amorphous InGaZnO4 of low density (4.75 g/cm³), Ga atom (neighbours O at 1.82, 1.83, 1.84 and 1.88 Å; nearest metal Ga at 2.88 Å), defect-free, quenched sample 1; r²SCAN ΔSCF (remark: not checked against measurements; a learned potential made the glass); Ga 2p core-level binding energy shift relative to the Ga average in the defect-free film -0.30 eV